First-principles data

LaVO4 (No. 14), Sn_{V}, 1 in 4 by r²SCAN+D3(BJ)-ATM => net spin moment of the cell 1 μB, largest spin moment on one atom 0.714 μB
Re2SeTe3 (No. 2), Re_{i}⁰, 36-atom cell by LDA (remark: doubtful) => net spin moment of the cell 0.025 μB, largest spin moment on one atom 0.005 μB
Cs4Fe2O5 (C2/c), neutral Cs vacancy (6-fold site), 44-atom cell by r²SCAN (remark: not the ground state) => net spin moment of the cell 39 μB, largest spin moment on one atom 3.676 μB
Sc7AlN8 (No. 10), Vac_{Sc}⁰ (site 3 of 5), 32-atom cell by r²SCAN+rVV10 (remark: doubtful: the moment doesn't fit the electron count, so bands are partly filled on this k-mesh) => net spin moment of the cell 2.518 μB, largest spin moment on one atom 0.378 μB
Se2S (P21), Sb substituting for Se (site 2 of 2), 1 in 24 by mBEEF => net spin moment of the cell 0.997 μB, largest spin moment on one atom 0.323 μB
Be2Hg2STe3 (No. 25), vanadium on the Be site (next to 4 Te), 1 in 8 by r²SCAN+rVV10 => net spin moment of the cell 2.995 μB, largest spin moment on one atom 2.582 μB
Cd6S2Se3Te (No. 8), As_{Se} (site 2 of 3), 1 in 9 by r²SCAN (remark: doubtful) => net spin moment of the cell 0.266 μB, largest spin moment on one atom 0.031 μB
Al5PAsSb3 (No. 160), Ge_{Al} (next to 3 P and 1 Sb), 1 in 20 by HSE (remark: doubtful) => net spin moment of the cell 0.500 μB, largest spin moment on one atom 0.077 μB
Ca2CrTaO6 (No. 12), Cr_{Ca}⁰, 40-atom cell by GGA-PBEsol (remark: not the ground state) => net spin moment of the cell 16 μB, largest spin moment on one atom 3.135 μB
Ba4GeBr4 (C2/m), neutral Ge-on-Br antisite (5-fold site), 27-atom cell by r²SCAN+rVV10 (remark: doubtful: the moment doesn't fit the electron count, so bands are partly filled on this k-mesh) => net spin moment of the cell 2.001 μB, largest spin moment on one atom 0.943 μB
elpasolite-type K2LiFeF6, F_{i}⁰, 30-atom cell by r²SCAN+rVV10 => net spin moment of the cell 14 μB, largest spin moment on one atom 4.130 μB
CaCu3Sn4O12 (Im-3), neutral Sn vacancy, 40-atom cell by GGA-PBEsol => net spin moment of the cell 2 μB, largest spin moment on one atom 0.183 μB
GeAs2Te4 (R-3m), Mn substituting for Ge, 1 in 4 by r²SCAN+rVV10 => net spin moment of the cell 5 μB, largest spin moment on one atom 4.403 μB
Zr2TiGeO8 (No. 3), Bi_{Ge}, 1 in 4 by SOGGA => net spin moment of the cell 0.999 μB, largest spin moment on one atom 0.193 μB
scheelite-type BaWO4 (No. 88), Cu_{W}, 25% Cu by MS1 => net spin moment of the cell 4.999 μB, largest spin moment on one atom 1.009 μB
SrCa2PbTe4 (P2/m), neutral H interstitial, 32-atom cell by LDA => net spin moment of the cell 0.999 μB, largest spin moment on one atom 0.160 μB